compound & symmetry & system & theory & remark & result \\
\hline
Pb4Sb2S & I4/mmm & - & r2SCAN+SOC & - & average volume per atom 34.1 Å³ per atom \\
Co2Pd3Ni3 & Pm & - & EAM (force field) & without LO-TO splitting & highest phonon wavenumber at q = 0 (without LO–TO splitting) 262 cm^-1 \\
Mn2Hf3Si4 & C2/m & +0.75% biaxial strain parallel to (001) & PET-OMAD-S (machine-learned potential) & - & average volume per atom 15.1 Å³ per atom \\
Au2CdSiSe4 & I-42m & - & HSE06 hybrid DFT & - & theoretical smallest valence-to-conduction band gap at the same k-point 0.455 eV; hole effective mass m_h* harmonically averaged over directions 0.148 m0 \\
GdPtPO & P4/nmm & - & SevenNet-0 (machine-learned potential) & doubtful: it relaxed to a cell whose proportions differ from the given one's by over 8% & minimum optical phonon frequency ω_min at the Γ point (imaginary modes negative) 25.89 cm^-1 \\
Mg2Pt3Si & R-3m & in the Mg2Ni3Si lattice & HSE06 hybrid DFT & - & DOS within ~0.2 eV of E_F 0.193 states/eV per atom \\
SrCaCu2As2 & P-3m1 & -1.5% [0001] uniaxial strain & r2SCAN meta-GGA & - & average volume per atom 20.9 Å³ per atom \\
AgZrNO & P4/mmm & under 2.5 GPa pressure & HSE06 hybrid DFT & - & DOS within ~0.2 eV of E_F 0.176 states/eV per atom; Fermi velocity averaged over the Fermi surface 7.703 10⁵ m/s \\
SnIBr2 & C2/m & - & MACE-MPA-0+D3(BJ) (machine-learned potential) & - & bulk elastic modulus 8 GPa \\
InGa7Se7S & P3m1 & at 1.5 GPa & DFT-LDA & - & average electron effective mass 0.10 m0 \\
L21 TiRu2Al & - & - & TM & - & DOS within ~0.2 eV of E_F 0.918 states/eV per atom; Fermi velocity averaged over the Fermi surface 3.316 10⁵ m/s \\
BaPbSn2O6 & Pmm2 & -4.5% biaxial strain in the (010) plane, other dimensions held & GGA-PBEsol & - & energy relative to the unstrained structure 73.51 meV per atom; average in-plane stress (tensile positive) -20.99 GPa \\